Compound & Space group & System & Theory & Result \\
\hline
Rb2CuAuI6 & I4/mmm & - & DFT (LDA) & calculated band gap 0.8 eV \\
triclinic Ag₂Ga₂STe₃ & P1 & P1 site ordering, fraction of unlike pairs = 67% & DFT-r2SCAN & volume per atom 28 Å^3/atom \\